Calculated properties

TiS₂ (P6₃/mmc, hexagonal), pressurized to 4 GPa / PBE (remark: doubtful: it includes the strain energy of another functional's geometry) / enthalpy difference with respect to the P42/nmc structure -171.4 meV per atom
B11 ZrAg (P4/nmm, tetragonal) / PBE / formation energy -0.1 eV/atom
WSe₃ (P6/mmm, hexagonal) / AM05 / electronic density of states near the Fermi level (within about 0.4 eV) 0.747 states/eV per atom
Mg3ScAg4 (P4/mmm), P4/mmm order with 50% unlike pairs / PET-MAD-S 1.6 (machine-learned potential) / cell volume per atom 19 Å3/atom
GeSi2O6 (C2), -1% biaxial strain in the (001) plane / r2SCAN / energy difference ΔE with respect to the unstrained lattice 1.041 meV per atom / average in-plane normal stress (+ tensile, − compressive) -0.877 GPa
K₂Ag₂SeTe (P4mm, tetragonal), biaxially strained by +1% in the (001) plane / PET-OMat-S (machine-learned potential) / energy difference ΔE with respect to the unstrained lattice 0.734 meV per atom / average in-plane normal stress (+ tensile, − compressive) 0.395 GPa
KBiTi₂O₆ (Fm-3m, cubic), pressurized to 8 GPa / r2SCAN (remark: doubtful) / hole eff. mass (directional harmonic avg.) 1.376 m_0
MnNi₂ (I4/mmm, tetragonal), using the VNi₂ cell parameters / WC / calculated band gap Eg 0.0 eV
MgCdHgS₃ (P3m1, trigonal) / HSE06@PBE / calculated smallest valence-to-conduction band gap at the same k-point 1.704 eV
HfZr2S6 (P-3m1) / PBE / formation energy -1.3 eV/atom
Bi₂RuFeO₆ (R3, rhombohedral) / r2SCAN / electronic density of states near the Fermi level (within about 0.2 eV) 0.515 states/eV per atom / spin polarisation near the Fermi level 59.45 % / highest spin moment of any atom 3.965 μ_B
MnFePd (Cm, monoclinic), using the MnFeNi cell parameters / vdW-DF / magnetic moment per atom 0.0 Bohr magnetons per atom
KTiHf2O6 (C2/m) / PBE / mean distance d_avg of the 6 nearest atoms from the Ti site 2.079 Å
CdSn₂MgO₄ (Pmm2, orthorhombic), pressurized to 6 GPa / r2SCAN+D3(BJ) / length of lattice vector a 5.352 Å / b lattice parameter 5.434 Å / lattice parameter c 4.023 Å / mass per unit volume 6.218 g/cc / average nearest-neighbour interatomic distance 2.047 Å / mean distance d_avg of the 4 nearest atoms from the Mg site 1.965 Å
wurtzite AlP (P6₃mc, hexagonal) / HSE06@PBE / calculated band gap Eg 2.7 eV; vs experimental value: AlP (zinc blende, F-43m): band gap 2.43 eV (298 K)
InAl₂N₃ (Cmc2₁, orthorhombic), biaxially strained by +2% in the (001) plane / r2SCAN / electron band mass 0.27 m_0
SrTiO₃ (R3m, rhombohedral) / BLYP / hole eff. mass (directional harmonic avg.) 1.454 m_0
YSc₆InN₈ (Pmm2, orthorhombic), +1.5% biaxial strain parallel to (001), zero out-of-plane strain / MACE-MPA-0 (machine-learned potential) / energy difference ΔE with respect to the unstrained lattice 7.695 meV per atom / average in-plane normal stress (+ tensile, − compressive) 6.631 GPa
ordered Ge₀.₄Si₀.₆ (R3m, rhombohedral), shear strain of +2.4% between the [11-20] and [0001] directions / WC / calculated smallest valence-to-conduction band gap at the same k-point 0.835 eV
CdCu3S3Se (Amm2) / PBE / mass per unit volume 4.910 g/cc / average nearest-neighbour interatomic distance 2.326 Å / length of lattice vector a 3.814 Å / b lattice parameter 7.732 Å / lattice parameter c 10.97 Å / mean distance d_avg of the 4 nearest atoms from the Cu site 2.316 Å
HfZrO4 (R-3m) / HSE06 / calculated smallest valence-to-conduction band gap at the same k-point 5.269 eV
Sc₂AlN₃ (I4/mmm, tetragonal) / PBEsol / K0 217 GPa
Pb₂Sn₈Se₅Te₅ (Cm, monoclinic), biaxially strained by -0.8% in the (001) plane / SCAN (remark: doubtful: the gap is so narrow that the bands may be crossed or inverted) / calculated band gap Eg 0.1 eV
Zn2SSe (P3m1), +0.5% biaxial strain in the (0001) plane / PBE+D3(BJ) / cell volume per atom 22 Å3/atom
KFe₂Se₃ (Cmcm, orthorhombic) / r2SCAN / magnetic moment per atom 1.0 Bohr magnetons per atom
HfGeO₄ (I4₁/a, tetragonal) / PBEsol / mass per unit volume 8.550 g/cc / average nearest-neighbour interatomic distance 1.836 Å / length of lattice vector a 4.843 Å / mean distance d_avg of the 8 nearest atoms from the Hf site 2.176 Å; vs experimental value: a = 4.849 Å (scheelite, X-ray diffraction)
BiRuO₃ (R3c, rhombohedral), -1.2% [0001] uniaxial strain / PBEsol / calculated band gap Eg 0.0 eV
LiH2N (Pccn) / vdW-DF-C09 / relative energy vs. the I-4 polymorph 15.98 meV per atom
CaTa₂O₆ (P4₂/mnm, tetragonal) / PET-OMat-S (machine-learned potential) / shear modulus (VRH average) 77.29 GPa / VRH Young's modulus 201.8 GPa / elastic constant C11 233.1 GPa / elastic constant C12 153.6 GPa / elastic constant C13 105.6 GPa / elastic constant C33 373.4 GPa
RuTaNbO₆ (C2/m, monoclinic) / SevenNet-0 (machine-learned potential) / cell volume per atom 12 Å3/atom
TiVO4 (Pmc21) / r2SCAN / calculated band gap Eg 0.0 eV
Sn2Si3O10 (C2) / r2SCAN / electron band mass 0.84 m_0